DFT results

At the r2SCAN+rVV10 level, perovskite BaTiO3 with 4 Nd for Ba and 4 Al for Ti in 8 formula units (one quasi-random cell, stress-free, space group Cc) (remark: not checked against measurements; 4f levels left out) shows an O weight at the valence band maximum (VBM) of 0.96, a relative contribution of Ti orbitals to the CB edge of 0.89 and a relative contribution of O orbitals to the CB edge of 0.08.